When In$_{2}$Al (space group C2/m) (lattice parameters set to In$_{2}$Sn values) is calculated with PBEsol (remark: without LO-TO splitting), the highest zone-center phonon is 125 cm-1.

We ran PBEsol on Zn$_{4}$SeS$_{2}$Te (space group I-4) ((100) in-plane biaxial strain of +2%, no out-of-plane cell relaxation) (remark: without LO-TO splitting) and found that its highest zone-center phonon is 285 cm-1.

When Ga$_{2}$Al$_{5}$As$_{2}$Sb$_{5}$ (space group R3m) is calculated with HSE06, the calculated smallest direct gap is 0.952 eV.

When Sc3AsS2 (space group C2/m) is calculated with r2SCAN, the lattice constant a is 6.498 Å, the lattice constant b is 3.753 Å, the lattice constant c is 9.162 Å, the density is 4.071 g/cm³, the mean distance to the nearest neighbour is 2.642 Å and the mean distance from As to its 6 nearest neighbours is 2.677 Å.

We ran r2SCAN on Na2MgSnSe4 (space group I-4) (at 1.5 GPa) and found that its lattice constant a is 6.916 Å, its lattice constant c is 9.089 Å, its density is 3.857 g/cm³, its mean distance to the nearest neighbour is 2.615 Å, its shortest distance from Sn to its first shell of neighbours is 2.523 Å and its longest distance from Sn to its first shell of neighbours is 2.523 Å.

We ran PBEsol on Al$_{2}$B$_{3}$N$_{5}$ (space group I-4m2) (P = 2.5 GPa) and found that its volume is 7.5 Å³/atom.

We ran PBEsol on Sr$_{3}$PdAl$_{3}$Ge$_{2}$ (space group P-62m) (remark: doubtful) and found that its density of states within about 0.2 eV of the Fermi level is 0.420 states/eV per atom.

When CsK$_{2}$LiCl$_{4}$ (space group Cmmm) is calculated with HLE16, the mean electronic relative permittivity is 2.090 and the long-wavelength refractive index (mean over directions) is 1.446.

When Hg4SSe3 (space group Cm) is calculated with r2SCAN, the density is 7.756 g/cm³, the mean distance to the nearest neighbour is 2.625 Å, the lattice constant a is 16.01 Å, the lattice constant b is 4.328 Å, the lattice constant c is 7.489 Å and the β of the conventional cell is 117.9 °.

We ran PBEsol on Sc$_{2}$SbTe (space group P4/mmm) (remark: without LO-TO splitting) and found that its highest zone-center phonon is 224 cm-1.

When MoTiSiGe$_{3}$ (space group C2) ((010)-plane biaxial strain: -2.25%) is calculated with r2SCAN, the density of states within about 0.2 eV of the Fermi level is 0.290 states/eV per atom, the energy relative to the unstrained cell is 17.31 meV/atom and the mean in-plane stress, positive in tension is -8.976 GPa.

We ran PBEsol on NbSbP2O10 (space group P4mm, tetragonal) (ε_biax = +1.6% in the (001) plane, all other strains zero) (remark: doubtful) and found that its mean electronic relative permittivity is 4.180 and its long-wavelength refractive index (mean over directions) is 2.045.

When CuAlSn$_{2}$O$_{6}$ (space group R3) is calculated with PBEsol, the volume is 10.9 Å³/atom.

We ran rev-vdW-DF2 on Ca$_{5}$TeSe$_{4}$ (space group Immm) and found that its volume is 27.0 Å³/atom.

When CeAu2Cd (space group Fm-3m) is calculated with PET-OMat-S (machine-learned potential), the volume is 22.4 Å³/atom.

We ran HSE06 on FePd (space group I4$_{1}$/amd) ((001)-plane biaxial strain: +1%) (remark: without LO-TO splitting) and found that its highest zone-center phonon is 245 cm-1.

We ran MACE-MPA-0 (machine-learned potential) on TaPd$_{6}$Sn (space group P4/mmm) and found that its shear modulus (Hill average) is 69.22 GPa, its Young's modulus (Hill average) is 182.5 GPa, its elastic constant C11 is 253.7 GPa, its elastic constant C12 is 126.7 GPa, its elastic constant C13 is 127.2 GPa and its elastic constant C33 is 235.7 GPa.

When Sr$_{3}$Ti$_{2}$GeO$_{9}$ (space group P-3m1) is calculated with HSE06, the calculated smallest direct gap is 4.148 eV.

We ran revPBE0+SOC on BeCuGaSe$_{3}$ (space group Cm) and found that its lowest optical phonon at the zone centre (negative if imaginary) is 70.06 cm⁻¹.

When GaAl$_{5}$P$_{6}$ (space group P-4m2) (P = 1 GPa) is calculated with evGW@r2SCAN, the calculated smallest direct gap is 2.484 eV.

When Cu$_{2}$HgSiS$_{4}$ (space group I-42m) is calculated with PET-MAD-S 1.6 (machine-learned potential), the formation energy is -0.52 eV/atom.

We ran PBEsol on chalcopyrite CdSnAs$_{2}$ (space group I-42d) and found that its volume is 27.9 Å³/atom.

When BeZnSeTe (space group R3m) (+4.5% [1-100] uniaxial strain) is calculated with WC, the calculated smallest direct gap is 1.028 eV.

When CsGaPH (space group P3m1) is calculated with LDA, the volume is 21.6 Å³/atom.